DFT results

According to hybrid DFT (HSE06), substitutional Mo on the Al site in wurtzite AlN (space group P63mc, No. 186) (charge +1, spin 1, about C3v symmetry, nucleus: Al with 4 N at 1.89 to 1.91 Å, 3.22 Å from the atom with the most spin, mean of 3 alike) (remark: the isotropic part lacks core polarization) has an isotropic component of the aluminum-27 hyperfine interaction of 7.74 MHz and an axial part b of the aluminum-27 hyperfine interaction (A∥ = A_iso + 2b) of 0.96 MHz.